Crystal & Space group & Case & Functional & Result \\
\hline
CsCr$_{3}$Se$_{4}$ & P6/mmm & - & r²SCAN & crystal density 4.15 g/cm3; decomposition energy (negative if stable) 150 meV per atom; cohesive energy per atom 3.45 eV atom⁻¹; DOS at E$_{F}$ 0.38 per eV per atom \\
MgZnSnSb$_{2}$Te & P3m1 & - & r2SCAN+rVV10 & formation enthalpy -0.34 eV atom⁻¹ \\
Sc$_{4}$Ni$_{2}$In$_{3}$Si & Pmm2 & - & r²SCAN & highest magnetic moment on any atom 0.33 Bohr magnetons; μ_0M_s 0.00 T; unsigned degree of spin polarisation at E$_{F}$ 0.00 %; energy of the lowest non-ferromagnetic order relative to the ferromagnetic state -8 meV per magnetic atom \\
Mg$_{2}$Fe$_{2}$Tc$_{2}$O$_{9}$ & P$\bar{3}$c1 & - & HSE & highest magnetic moment on any atom 3.93 Bohr magnetons; μ_0M_s 0.00 T \\
TiNi & P31m & - & r2SCAN, harmonic & frequency of the lowest-lying optic mode at the Brillouin-zone centre (r²SCAN, imaginary taken as negative) 78 cm⁻¹; highest optical phonon frequency at the Gamma point calculated with r2SCAN without LO/TO splitting 273 cm⁻¹; lowest r2SCAN phonon frequency at zone-boundary points q = G/2 (negative if imaginary) 14 cm⁻¹; r2SCAN most negative phonon frequency (0 if no imaginary modes) 0 cm⁻¹; maximum phonon frequency (r2SCAN) 306 cm⁻¹; ⟨ω$_{ph}$⟩ (r2SCAN) 176 cm⁻¹ \\
ScNbF7 & Fmmm & - & r2SCAN+rVV10 & average volume per atom 13.2 Å³ per atom \\
MgPNS$_{2}$ & P2$_{1}$/c & - & r2SCAN+rVV10 & average volume per atom 17.5 Å³ per atom \\
Nb$_{2}$Mn$_{3}$Sn & P6$_{3}$/mmc & - & GGA-PBEsol & rigidity modulus 85 GPa; Young's modulus 221 GPa \\
TiAu4 & I4/m & (301) surface & r²SCAN & E$_{surf}$ 1.32 J m⁻² \\
CaAgBi$_{2}$ & P4/nmm & non-spin-polarized & r²SCAN & calculated bandgap 0.00 eV \\
ZrFeRu$_{2}$B$_{4}$ & P$\bar{6}$m2 & - & r²SCAN & rigidity modulus 88 GPa; Young's modulus 232 GPa \\
GeSe$_{3}$S & Pmmn & - & r2SCAN+rVV10 & net magnetic moment μ 0.00 μB per atom \\
Ru$_{2}$IrO$_{7}$ & Cc & - & r2SCAN+rVV10 & highest magnetic moment on any atom 0.77 Bohr magnetons; μ_0M_s 0.00 T; unsigned degree of spin polarisation at E$_{F}$ 0.00 %; energy of the lowest non-ferromagnetic order relative to the ferromagnetic state -36 meV per magnetic atom \\
ZrSnSiO$_{6}$ & C2/m & - & r2SCAN+rVV10 & decomposition energy (negative if stable) 67 meV per atom; cohesive energy per atom 6.39 eV atom⁻¹ \\
Mg$_{4}$TiN$_{4}$ & P$\bar{1}$ & - & r²SCAN & B$_{0}$ 132 GPa \\
BiHg$_{3}$SeS$_{3}$Br & P6$_{3}$mc & - & r²SCAN & high-frequency dielectric constant 7.66 \\